compound & symmetry & system & method & mean atomic volume [A^3/atom] \\
\hline
triclinic ordered FeSbSe$_{0.75}$S$_{0.25}$ & P1 & at 20 GPa & PET-OMAD-S (machine-learned potential) & 15 \\